crystal	symmetry	system	method	γ$_{surf}$ [J/m²]
(010) FePd$_{2}$Ni$_{6}$ surface	C2/m, #12	7.1 Å film	r2SCAN	2.28
(100) Mn$_{3}$Ga$_{2}$Al surface	Cmmm, #65	3.8 Å film	PET-OMat-S (machine-learned potential)	1.47